{"compound": "KNa2VO4", "system": "(100) film, about 14 Å thick (on the ordered crystal's own axes), with S for the outermost O", "method": "vdW-DF3-opt2", "electron affinity χ [eV]": 4.49}
{"compound": "(001)-oriented cubic IrAsTe surface", "space_group": "P2_13", "system": "6.2 Å slab", "method": "DFT-r2SCAN", "electron affinity χ [eV]": 4.50}
{"compound": "(11-20)-oriented trigonal Zn2Ba2O2SeTe surface", "space_group": "P3m1", "system": "4.2 Å slab", "method": "r²SCAN+D3(BJ)-ATM", "electron affinity χ [eV]": 1.50}
{"compound": "W2MoS6", "space_group": "Cm", "system": "sheet, 2 layers", "method": "HSE06@PBE", "remark": "doubtful", "electron affinity χ [eV]": 3.75}
{"compound": "Zn5SSe2Te2", "space_group": "Cm", "system": "(010) surface, 6.1 Å film", "method": "DFT-PBEsol", "electron affinity χ [eV]": 3.76}
{"compound": "(010)-oriented orthorhombic Au2RbPSe4 surface", "space_group": "I222", "system": "4.0 Å slab", "method": "DFT-r2SCAN", "electron affinity χ [eV]": 3.15}
{"compound": "potassium sodium zinc selenide (KNaZnSe2)", "system": "(001) film, thickness ≈ 8 Å, indices referred to the ordered cell, Te substituted for the outermost Se", "method": "rMS-RPBEl", "electron affinity χ [eV]": 2.23}
{"compound": "(110)-oriented orthorhombic Ba-Ca-Hg-Bi compound BaCaHgBi2 surface", "space_group": "Cmc2_1", "system": "9.4 Å slab", "method": "DFT-HSE06", "electron affinity χ [eV]": 3.27}
{"compound": "Cs2AgCuO4", "space_group": "Amm2", "system": "(010) surface, 10.4 Å film", "method": "DFT-r2SCAN", "electron affinity χ [eV]": 2.63}
{"compound": "(11-20)-oriented rhombohedral Ga5N2P2Sb surface", "space_group": "R3m", "system": "7.3 Å slab", "method": "HISS+SOC", "remark": "doubtful: this k-mesh is coarse for a metal", "electron affinity χ [eV]": 4.05}
{"compound": "rhombohedral SnMgSi2O6", "space_group": "R3", "system": "sheet, number of layers: 1", "method": "r²SCAN+D3(BJ)", "remark": "doubtful", "electron affinity χ [eV]": 0.58}
{"compound": "manganese palladium oxide (MnPdO4)", "system": "N_O center (next to 2 Mn and 1 Pd) in a sheet, substitution level 1/24", "method": "DFT-r2SCAN", "remark": "not the ground state; doubtful", "electron affinity χ [eV]": 6.84}
{"compound": "(101)-oriented tetragonal K2SCl4Br2 surface", "space_group": "I4/m", "system": "22.7 Å slab", "method": "DFT (LDA)", "electron affinity χ [eV]": 4.52}
{"compound": "potassium mercury selenide (KHgSe)", "system": "(001) film, thickness ≈ 7 Å, indices referred to the ordered cell, Cs substituted for the outermost K", "method": "optB88-vdW", "electron affinity χ [eV]": 1.08}
{"compound": "(001)-oriented triclinic NaSO4 surface", "space_group": "P-1", "system": "11.5 Å slab", "method": "HISS", "electron affinity χ [eV]": 1.45}
{"compound": "VPO5", "system": "v_V (q = 0) center in a sheet, 28-atom simulation cell", "method": "DFT-r2SCAN", "remark": "doubtful", "electron affinity χ [eV]": 7.71}
{"compound": "(110)-oriented zinc-blende BePo surface", "space_group": "F-43m", "system": "8.2 Å slab", "method": "DFT-PBEsol", "electron affinity χ [eV]": 3.41}
{"compound": "orthorhombic francium telluride (Fr2Te3)", "space_group": "Cmc2_1", "system": "(110) surface plane, 13.9 Å slab", "method": "DFT-HSE06", "electron affinity χ [eV]": 2.79}
{"compound": "monoclinic calcium magnesium fluoride (CaMgF4)", "space_group": "C2/c", "system": "(110) surface plane, 9.6 Å slab", "method": "HISS", "electron affinity χ [eV]": 0.77}
{"compound": "monoclinic zirconium sulfide (ZrS3)", "space_group": "P2_1/m", "system": "sheet, number of layers: 1", "method": "HSE06@PBE", "electron affinity χ [eV]": 4.33}
{"compound": "tetragonal copper aluminum selenide (CuAlSe2)", "space_group": "P4_2/m", "system": "(101) surface plane, 8.3 Å slab", "method": "DFT-PBEsol", "electron affinity χ [eV]": 3.92}
{"compound": "trigonal rubidium sodium manganese hydride (Rb2NaMnH6)", "space_group": "P-3m1", "system": "(11-20) surface plane, 8.9 Å slab", "method": "HISS", "electron affinity χ [eV]": 1.65}
{"compound": "Sr2PtH6", "space_group": "Cmce", "system": "(110) surface, 5.1 Å film", "method": "DFT-PBEsol", "electron affinity χ [eV]": 1.98}
{"compound": "(010)-oriented monoclinic Sr2ZnPBi surface", "space_group": "P2_1/m", "system": "4.5 Å slab", "method": "DFT-PBEsol", "electron affinity χ [eV]": 2.89}
{"compound": "monoclinic silver zinc indium sulfide (Ag2ZnIn2S5)", "space_group": "Cm", "system": "(010) surface plane, 6.0 Å slab", "method": "DFT-r2SCAN", "electron affinity χ [eV]": 4.81}
{"compound": "orthorhombic strontium nickel zinc fluoride (SrNi2ZnF8)", "space_group": "Cmmm", "system": "(010) surface plane, 10.5 Å slab", "method": "r²SCAN+rVV10", "electron affinity χ [eV]": 3.80}
{"compound": "trigonal rubidium lithium mercury fluoride (RbLiHgF6)", "space_group": "P312", "system": "(11-20) surface plane, 10.8 Å slab", "method": "DFT-HSE06", "electron affinity χ [eV]": 7.94}
{"compound": "Sc2Sb2Se3Te3", "system": "sheet", "method": "LAK", "remark": "doubtful", "electron affinity χ [eV]": 3.90}
{"compound": "trigonal titanium tin platinum selenide (TiSnPtSe6)", "space_group": "P312", "system": "sheet, number of layers: 1", "method": "vdW-DF3-opt2", "electron affinity χ [eV]": 5.56}
{"compound": "barium calcium telluride (Ba4CaTe5)", "system": "(11-20) film, slab thickness ca. 10 Å, Miller indices {110} referred to the underlying cubic lattice", "method": "DFT (LDA)", "electron affinity χ [eV]": 2.16}
{"compound": "orthorhombic magnesium cadmium telluride (MgCd2Te3)", "space_group": "Cmc2_1", "system": "(110) surface plane, 4.5 Å slab", "method": "sX-LDA", "electron affinity χ [eV]": 3.40}
{"compound": "orthorhombic zinc oxide (ZnO)", "space_group": "Pnma", "system": "(001) surface plane, 7.8 Å slab", "experimental value": "ZnO (P63mc): electron affinity 4.35 eV (approximate)", "method": "DFT-PBEsol", "electron affinity χ [eV]": 4.05}